[r2SCAN+rVV10] amorphous Al2O3 with 7.2 F per nm², Ga atom (in C2H6Ga; bonded to 2 C, and to F of the surface) of reacted GaMe3 (split into C2H6Ga (on F) and CH3 (on Al)), coverage 0.90 per nm² (remark: one small patch, and a learned potential made the glass; the surface is metastable, as it has a lower form; other products may be lower): bond length Ga-C = 1.92 Å, bond length Ga-F (to the surface) = 1.96 Å, height above the adsorbate-free surface's top heavy atom = 0.7 Å
[r2SCAN+rVV10] W(110) (clean surface), O atom (bonded to C, and to W of the surface) of intact adsorbed CO2, at a coverage of 0.88/nm² (remark: at best metastable, as a reacted form is lower): bond length O-C = 1.30 Å, bond length O-W (to the surface) = 2.10 Å, height above the adsorbate-free surface's top heavy atom = 2.1 Å
[LAK on r2SCAN geometries] amorphous indium gallium zinc oxide with an atomic ratio of In:Ga:Zn = 2:1:1, In atom (neighbours O at 2.06, 2.07, 2.09, 2.15 and 2.19 Å; nearest metal In at 3.08 Å; 4.14 Å from the defect) at an O vacancy holding one H (charge 0; as H on metal; the missing O was bonded to 1 In, 1 Ga and 1 Zn; nearest metals Zn at 2.0 Å, Ga at 2.2 Å, In at 2.2 Å, Ga at 3.0 Å and Zn at 3.5 Å) (remark: not checked against measurements; a learned potential made the glass; the structure isn't a minimum in HSE06; it may ionize in a larger cell; the isotropic part lacks core polarization; this form is never the stable one in HSE06): isotropic ¹¹⁵In hyperfine coupling = 75.2 MHz, principal ¹¹⁵In hyperfine value (smallest in size) = 72.2 MHz, principal ¹¹⁵In hyperfine value (middle in size) = 72.5 MHz, principal ¹¹⁵In hyperfine value (largest in size) = 80.8 MHz
[harmonic transition-state theory on RPBE//rev-vdW-DF2] reaction Co(acac)3* → Co(CH3C(O)CHC(CH2)O)(acac)2* + H* on Co/Si-terminated CoSi(100), acac: acetylacetonate: log10 of the backward rate constant in s⁻¹ (300 °C, per site at unit coverages) = 3.1, log10 of the reaction probability per collision from the gas (300 °C) = -24.2
[DFT (r2SCAN)] planar-constrained hexagonal h-AlN with 16.7% of the cations replaced by Mg and 16.7% by Ti, unstressed, disorder represented by a single Al32Mg8Ti8N48 quasirandom cell (remark: not checked against measurements): energy relative to the wurtzite phase = 84.5 meV per formula unit
[r2SCAN molecular dynamics] Si(111), with one H on each top Si atom, then modified (H replaced by Br: 5.2 per nm²), recoil ejection of Br from the surface, kick along the outward normal to the Br atom, which has 1 Br-Si bond to the surface and is outermost, 1.15 nm² cell at 0 K, one trajectory after a recoil of 4.904 eV: magnetic moment within the Br's atomic spheres (at 16.19 fs) = 0.00 μB, magnetic moment within the Br's atomic spheres (at 33.79 fs) = 0.00 μB, magnetic moment within the Br's atomic spheres (at 53.59 fs) = 0.00 μB, magnetic moment within the Br's atomic spheres (at 82.19 fs) = 0.00 μB, magnetic moment within the Br's atomic spheres (at 115.19 fs) = 0.43 μB
[hybrid DFT (HSE06)] beta-Si3N4, beryllium dopant on a silicon site (BeSi): zero phonon line (electron capture at charge -1) = 4.21 eV, relaxation energy (electron capture at charge -1) = 0.89 eV, mean phonon energy (electron capture at charge -1) = 95 meV, lower bound on the Huang Rhys factor (electron capture at charge -1) = 9.4, classical barrier to nonradiative capture (electron capture at charge -1) = 3.10 eV, emission peak if radiative (electron capture at charge -1) = 3.32 eV
[DD-RSH-CAM] wurtzite ZnO [P63mc], interstitial Mg (remark: a further charge may be stable; a lower state may be missing; this method missed its lab check): highest stable charge = 2 e, lowest stable charge = 0.00 e